{"compound": "wurtzite-derived N₂SiZn", "method": "DFT-PBE", "calculated electronic band gap [eV]": 3.20}
{"compound": "4H-Ag", "space_group": "P6₃/mmc", "system": "(0001)-oriented surface, 4.7 Å film", "experiment": "Ag (Fm-3m): work function = 4.52 eV", "method": "DFT-r2SCAN", "workfunction [eV]": 4.54}
{"compound": "monoclinic C₃Ge₂Si₇", "space_group": "Cm", "system": "Ge_C⁰ center (site 1 of 3), 36-atom cell, from the pure elements", "method": "DFT-PBE", "formation energy [eV]": -0.88}
{"compound": "Sr2ZrTiO6", "space_group": "Fm-3m", "method": "DFT-PBE", "volume [Å³ per atom]": 13.3}